Calculated properties

LDA on r2SCAN+rVV10 geometries run on freestanding (110)-oriented rutile TiO₂ (P42/mnm) film 6 cation layers thick, 2×1 cell, bare, 2 La_Ti + 1 V_O per 38 Å² cell, dopants in the second cation layer (remark: the same calculation in r2SCAN+rVV10 missed its lab check) finished: segregation energy from the film's middle (negative if favorable) = -0.144 eV per La
binary-encounter-Bethe (BEB) theory on G0W0 levels//ωB97X-D3(BJ) run on gaseous SnF3(OH), name: trifluoro(hydroxo)tin (remark: not checked against measurements) finished: electron energy at the peak of the ionization cross section = 105 eV
HISS run on tetragonal SrTiO3 [I4/mcm], Os on Ti's site, net spin 2 μB at charge 0 and 1 μB at charge -1 (remark: depends on the cell's size; may include a distortion of the host itself; this method missed its lab check) finished: transition level above valence band (0/-1) = 3.45 eV, transition level below conduction band (0/-1) = 0.61 eV
HSE06 ΔSCF on r2SCAN+rVV10 geometries run on hydroxylated m-ZrO₂(001) at a bridging OH coverage of 7.5 nm⁻², N atom (in C7H11HfN; bonded to 2 C and Hf, and to Zr of the surface) of the adsorbed product of the step O-H* + O-Hf(C5H5)(NMe2)2* → (O)2Hf(C5H5)(NMe2)* + HNMe2 (earlier: HfCp(NMe2)3 binds at O-H and loses NMe2 as HNMe2), surface concentration Γ = 0.93 nm⁻² (remark: its lab check passed, but had no case like this; the product may have lower forms) finished: core-level N 1s binding energy (from the vacuum level of the adsorbate-free surface, calibrated to one measured line) = 402.95 eV
r2SCAN meta-GGA run on vacancy-compensated Lu-doped HfO₂ (monoclinic, P21/c) with 6.25% Lu on cation sites and 1.56% vacancies on O sites, coherent with the (111) plane of the polar phase at 0% biaxial strain, in its own most stable orientation, one SQS supercell (Hf₃₀Lu₂O₆₃) (remark: not checked against measurements; the monoclinic phase is strongly distorted) finished: mean static permittivity (at fixed strain) = 25.4, static permittivity normal to the film (at fixed strain, with its long axis at about 55° to the film's normal, its twofold axis at about 55° to the film's normal and the normal within its acute angle) = 21.8, mean optical permittivity = 4.48, lowest principal static permittivity (at fixed strain) = 15.6, middle principal static permittivity (at fixed strain) = 22.8, highest principal static permittivity (at fixed strain) = 37.7
PBEsol on r2SCAN geometries run on B_i in amorphous Ru₈₀P₂₀, initial guess: largest voids, structure relaxed, mean across sites (remark: not checked against measurements; a learned potential made the glass) finished: solution energy (against bulk B) = -0.61 eV
LAK on r2SCAN geometries run on amorphous GaZnO_x (Ga/Zn = 2/1), hydroxyl's O at an O vacancy holding two H (charge +2) (remark: such values missed their lab check; a learned potential made the glass; some sites include a lasting rearrangement of the glass) finished: size of the quadrupole coupling C_Q of ¹⁷O (mean over 8 sites) = 6.09 MHz, size of the quadrupole coupling C_Q of ¹⁷O (lowest of 8 sites) = 4.40 MHz, size of the quadrupole coupling C_Q of ¹⁷O (highest of 8 sites) = 7.61 MHz, scatter (1σ) of the size of the quadrupole coupling C_Q of ¹⁷O (over 8 sites) = 1.00 MHz
r2SCAN+rVV10 run on hydrogenated amorphous carbon (a-C:H) with 36% H (modelled as C96H54), reaction C-C + HBr → C-Br + H-C of one molecule with one C-C bond, at one 1.58 Å bond picked as typical, with the attacked C bonded to 2 H and 2 C, and the leaving C to 1 H and 3 C at angles of 101°, 106° and 113° to the bond, at the transition state (remark: the glass is a bond-switching model; the highest of 2 saddles) finished: Bader charge of the attacked C = -0.15 e, Bader charge of the leaving C = 0.01 e, Bader charge of the molecule's Br = -0.35 e, Bader charge of the transferred H = 0.24 e
HSE06+D3(BJ) run on Mo vacancy near the amorphous HfO₂/monolayer MoS₂ interface, 3.1 Å from interface 2 on the monolayer MoS₂ side, 6-fold S-coordinated site (remark: one site in one model; one charge is only metastable; the carrier is trapped on other atoms nearby; not converged with the cell's size; this method missed its lab check) finished: vertical level above valence band of monolayer MoS2 (charge -2 to -3) = 2.42 eV, relaxation energy after the vertical transition (charge -2 to -3) = 0.28 eV, vertical level above valence band of monolayer MoS2 (charge -3 to -2) = 1.99 eV, relaxation energy after the vertical transition (charge -3 to -2) = 0.16 eV, mass-weighted displacement ΔQ between the charge states (-2/-3) = 1.7 amu^½ Å
r2SCAN molecular dynamics run on initially bare cubic TaN(100), then modified (added O: 10.4 per nm²), recoil ejection of O from the surface, kick along the outward normal to the O atom, which has 2 O-Ta bonds to the surface and is outermost, 0.77 nm² cell at 0 K (remark: not checked against measurements; from the kinematics of one elastic head-on hit from behind, so not a sputtering threshold) finished: minimum He ion energy to give the threshold recoil = 14.6 eV, minimum Ne ion energy to give the threshold recoil = 9.49 eV, minimum Ar ion energy to give the threshold recoil = 11.5 eV, minimum Kr ion energy to give the threshold recoil = 17.4 eV, minimum Xe ion energy to give the threshold recoil = 24.2 eV, minimum electron energy to give the threshold recoil = 64.2 keV
HSE06 hybrid DFT run on BN [F-43m], Mg on B's site next to interstitial H, charge -1, spin 1/2, about C3v symmetry, nucleus: B with 4 N at 1.51 to 1.61 Å and 1 H at 1.61 Å, 1.61 Å from the atom with the most spin, mean of 3 alike (remark: this charge is never the stable one) finished: quadrupole coupling eQVzz/h of ¹¹B = -0.68 MHz, field-gradient asymmetry η = 0.73, net spin on the atom (in its Voronoi cell) = 0.002 electrons, net p spin on the atom (in its PAW sphere) = -0.007 electrons
r2SCAN meta-GGA run on amorphous In-Ga-Zn-O (In:Ga:Zn = 2:1:3), O atom (bonded to 2 In, 1 Ga and 1 Zn; 3.54 Å from the defect) at interstitial H (charge -1; as H on metal; nearest metals Zn at 1.7 Å, In at 1.9 Å, Zn at 2.9 Å, Zn at 3.4 Å and Ga at 3.5 Å) (remark: not checked against measurements; a learned potential made the glass; usually not the lowest form at this charge; includes a lasting rearrangement of the glass; without the cell's charged background, about 0.2 eV higher per unit of positive charge; with the core hole its sign may differ) finished: initial-state O 1s binding-energy shift (relative to its element's mean in the defect-free film) = -0.25 eV, initial-state O 1s binding-energy shift (relative to the same atom without the defect) = 0.00 eV
LAK on r2SCAN geometries run on amorphous GaZnO_x (Ga/Zn = 1/5), Zn atom (bonded to 5 O; 3.50 Å from the defect) at an O vacancy with one H 2.4 Å away (charge -1; as H on metal; the missing O was bonded to 4 Zn; the metals nearest to the vacant site are Zn at 1.6 Å, Zn at 1.6 Å, Zn at 1.8 Å, Zn at 2.3 Å and Zn at 3.2 Å) (remark: such values missed their lab check; a learned potential made the glass; the structure isn't a minimum in HSE06; it may ionize in a larger cell; metals trap two of the electrons, and in HSE06 such forms are almost never as stable as charge +1) finished: quadrupole coupling C_Q of ⁶⁷Zn = 7.0 MHz
rev-vdW-DF2 run on elementary step chd* → cyclo[CH₂CHCHCHCHCH]* + H* on Mo(110) with coadsorbed I at 5.3 per nm², 1.12 nm² cell, chd: 1,3-cyclohexadiene (remark: the layer rearranges into a higher form than its reference, and a lower one may exist) finished: C-H distance in the transition state (breaking bond) = 1.55 Å, magnitude of the transition state's imaginary frequency (rigid slab) = 880 cm-1, net Bader charge on the adsorbate in the transition state = -1.14 e, zero-point correction to the forward barrier = -0.14 eV
LAK ΔSCF on r2SCAN geometries run on amorphous InGaO_x (In/Ga = 1/5), Ga atom (neighbours O at 1.82, 1.83, 1.83 and 1.84 Å; nearest metal Ga at 2.83 Å; 2.02 Å from the defect) at an O vacancy (charge +2; the missing O was bonded to 3 Ga; nearest metals Ga at 2.0 Å, Ga at 2.0 Å, Ga at 2.3 Å, Ga at 2.8 Å and Ga at 3.0 Å) (remark: not checked against measurements; a learned potential made the glass; without the cell's charged background, about 0.2 eV higher per unit of positive charge) finished: core-level Ga 2p binding-energy shift (relative to its element's mean in the defect-free film) = 0.34 eV
HSE06 hybrid DFT run on O-site N with added H close to the a-Al₂O₃/a-In₃GaZn₂O₈ interface, at a depth of 0.1 Å in amorphous In₃GaZn₂O₈ from interface 1 (remark: one site in one model; one charge is only metastable; the glass itself may hold the carrier; includes a wider rearrangement of the stack; this method missed its lab check) finished: transition level above valence band of amorphous In3GaZn2O8 (+2/+1) = 2.65 eV
r2SCAN meta-GGA run on Al (aluminium) [Fm3̄m], vacancy-trapped argon, Ar in 12-fold Al coordination finished: vibrational energy ħω of Ar in the fixed host (lowest of three modes) = 21 meV, vibrational energy ħω of Ar in the fixed host (middle of three modes) = 21 meV, vibrational energy ħω of Ar in the fixed host (highest of three modes) = 21 meV
a mean-field microkinetic model on RPBE//rev-vdW-DF2 (worse than guessing on published processes) run on thermal ALD of CuAl2 on Al/Cu-terminated θ-CuAl2(101) from [CuCl]3, then Al(CH3CH(CH2)CH3)3, doses: 10 Pa for 2 s then 100 Pa for 10 s, with 5 s purges (remark: this model missed its lab check; growth may be false or begin too cold, as the functionals may put it too far downhill; growth from the precursor alone may be false; saturation is unsure, as dense layers rebuild the surface; no growth of CuAl2) finished: net Al growth per cycle (100 °C) = 0.00 atoms/nm², net Cu growth per cycle (100 °C) = 0.00 atoms/nm², net Al growth per cycle (200 °C) = 0.00 atoms/nm², net Cu growth per cycle (200 °C) = 0.00 atoms/nm², net Al growth per cycle (300 °C) = 0.00 atoms/nm², net Cu growth per cycle (300 °C) = 0.00 atoms/nm²
r2SCAN meta-GGA run on amorphous In-Zn oxide (In:Zn = 2:1), O atom (bonded to 2 In and 2 Zn; 3.45 Å from the defect) at interstitial H (charge +1; as a hydroxyl; nearest metals In at 2.7 Å, In at 2.8 Å, Zn at 2.8 Å, In at 2.9 Å and In at 3.1 Å) (remark: not checked against measurements; a learned potential made the glass; without the cell's charged background, about 0.2 eV higher per unit of positive charge; with the core hole its sign may differ) finished: initial-state O 1s binding-energy shift (relative to its element's mean in the defect-free film) = 0.47 eV, initial-state O 1s binding-energy shift (relative to the same atom without the defect) = 0.01 eV
r2SCAN ΔSCF on r2SCAN+rVV10 geometries run on hydroxylated (010) surface of β-Ga₂O₃ with OH densities of 5.8 nm⁻² (terminal) and 5.8 nm⁻² (bridging), surface Ga atom (bonded to 5 O, and to Cl of the adsorbate; 1.8 Å below the adsorbate-free surface's top heavy atom) beside the adsorbed product of the step O-H* + AlCl3 → O-AlCl2* + HCl, surface concentration Γ = 0.73 nm⁻² (remark: its lab check passed, but had no case like this; its calibration, in a metal, may not carry over; the product may have lower forms) finished: core-level Ga 2p3/2 binding energy (from the vacuum level of the adsorbate-free surface, calibrated to one measured line) = 1122.56 eV
RPBE on r2SCAN geometries run on Ti₂CN [I4₁/amd], bismuth diffusion by exchange with a vacancy, alloy with ordered site occupancy, diffusing atom at a Ti lattice site, forming a pair with a missing Ti atom (remark: not checked against measurements; activation energies built on it missed their lab check) finished: migration barrier (in all three dimensions) = 3.94 eV
rev-vdW-DF2 run on adlayer of NiCp on Al-terminated Ni2Al3(10-11), slab area 1.93 × 10⁻¹⁴ cm² per cell (remark: not checked against measurements) finished: mean formation energy per adsorbate (3.6 per nm², against Ni(s), CH4(g) and H2(g)) = 4.08 eV, mean formation energy per adsorbate (4.7 per nm², against Ni(s), CH4(g) and H2(g)) = 4.70 eV
PBE0-D3(BJ)/SMD//B3LYP-D4 with no outer waters and a literature proton hydration energy run on [Ga(C₂H₃N₃)₂(H₂O)₄]³⁺(aq) ⇌ [Ga(C₂H₃N₃)₂(OH)(H₂O)₃]²⁺(aq) + H⁺(aq), ligand, in any protonation state: 1,2,4-triazole (remark: the same calculation in ωB97M-V/SMD missed its lab check; the method's mean absolute error on like measurements is 4.1 log units) finished: pKa at 25 °C = -0.4
rev-vdW-DF2//r2SCAN+rVV10 run on Ge(111) surface with each topmost Ge atom bonded to one H atom, etch step Cl2(g) → Cl (on a further Ge) + Cl (on a further Ge), with the surface's Ge-Ge and Ge-Ge parted, and Ge-H formed (the first reaction of Cl2 near the Ge-Ge back bond of (*Ge)GeCl3; once the site has reacted with 2 HCl), simulation box with 1.25 nm² in-plane area (remark: not checked against measurements) finished: adsorption energy before reaction (negative if bound) = -0.33 eV, reaction energy (from the separated reactants to the product) = -0.95 eV
DD-r2SCAN run on 3C-carborundum [F4̄3m], gold substituting for silicon, most stable configuration of each charge state (remark: the spin is unsure; not checked against measurements) finished: relaxation volume (charge -1, Fermi level at the valence band top) = 9.4 Å³, relaxation volume (charge -1, Fermi level at the conduction band bottom) = 9.7 Å³, slope of the formation energy with tensile biaxial strain in the (001) plane (charge -1, Fermi level at the valence band top) = -186 meV/%, slope of the formation energy with tensile strain under uniaxial stress along [110] (charge -1, Fermi level at the valence band top, minimum over orientations) = -124 meV/%, slope of the formation energy with tensile strain under uniaxial stress along [110] (charge -1, Fermi level at the valence band top, maximum over orientations) = -73 meV/%
r2SCAN meta-GGA run on monoclinic hafnium dioxide, aluminum substituting for hafnium paired with tungsten substituting for hafnium, charge +1, atom: W with 7 O at 1.88 to 2.28 Å, part of the defect finished: Bader charge of W (ground state) = 3.04 e
PBEsol on HSE06 geometries run on wurtzite AlN [P63mc], Hf on Al's site next to Ti on Al's site, charge -1, spin 3/2, about C1 symmetry, nucleus: Al with 4 N at 1.82 to 1.91 Å, 3.12 Å from the atom with the most spin (remark: the ground state is unsure; the isotropic part lacks core polarization) finished: isotropic ²⁷Al hyperfine coupling a = 13.6 MHz, axial ²⁷Al hyperfine coupling b (A∥ = a + 2b) = 0.70 MHz
r2SCAN meta-GGA run on Cu (copper) [Fm3̄m], Ni_Cu + B_i defect complex, 3.13 Å pair in a 108-site cell, 3 host atoms common to both first shells, B–Cu coordination number 6 (remark: not checked against measurements; the lone B has another site of nearly the same energy; may not be converged with the k-mesh) finished: binding energy (positive if they attract) = -0.019 eV
HSE06 hybrid DFT run on alpha-gallium(III) nitride, manganese substituting for gallium paired with a hydrogen interstitial, μ_tot(q = +1) = 4 μB, μ_tot(q = 0) = 5 μB finished: transition level above valence band (+1/0) = 1.10 eV, transition level below conduction band (+1/0) = 2.12 eV
r2SCAN meta-GGA run on Sb segregant at the coincidence interface between Mo(110) and β-Si₃N₄(0001), 1.05 nm² of interface per solute atom, surface cell ratio 15:2, relative rotation 19.5°, residual Si₃N₄ strain 3.6% / 1.5% (remark: this method missed its lab check; an idealized interface, with no sites tried inside the Si3N4; the fracture surfaces are metastable; the parted face has a broken bond, near which the guest sits; includes a transfer of charge that parted faces wouldn't have) finished: Rice-Wang change in the work of separation per solute atom (negative if embrittling) (solute on the Si3N4 fracture surface) = -1.33 eV, change in the work of separation per area (solute on the Si3N4 fracture surface) = -0.20 J/m²
RPBE on r2SCAN geometries run on MoP (molybdenum monophosphide) [P6̄m2], Be in solid solution, chemical-potential range limited by precipitation of the pure elements or by vacancies forming spontaneously, without other compounds as competing phases (remark: the same calculation in r2SCAN missed its lab check; this route is in doubt) finished: equilibrium activation energy of diffusion by Mo vacancies, from its most stable site (Mo-rich) = 7.94 eV, equilibrium activation energy of diffusion by Mo vacancies, from its most stable site (P-rich) = 4.32 eV
DD-PBE0 on HSE06 geometries run on alpha-aluminium oxide [R3̄c], chlorine substituting for oxygen paired with yttrium substituting for aluminum, charge 0, spin 1/2, about C1 symmetry, nucleus: Al with 6 O at 1.83 to 2.02 Å, 2.89 Å from the atom with the most spin (remark: this charge is never the stable one; the sign means little, as η is near 1) finished: quadrupole coupling eQVzz/h of ²⁷Al = -3.70 MHz